DFT results

Within Stillinger-Weber (force field), Zn7S3Se4 (No. 44) (under biaxial strain of +1% in the (001) plane) is found to have an E(ε) − E(0) of 1.477 meV per atom and a half-trace of the in-plane stress tensor (compression negative) of 1.096 GPa.
In2Ga2Co3 (No. 166) was studied in PET-OMat-S (machine-learned potential), where its c44 equals 33.66 GPa, its polycrystalline Poisson's ratio ν (Hill average) equals 0.337, its v_L (polycrystal) equals 4.514 km s⁻¹, its transverse wave speed c_T in a polycrystalline solid equals 2.240 km s⁻¹ and its Debye temperature derived from elastic moduli equals 301.3 K.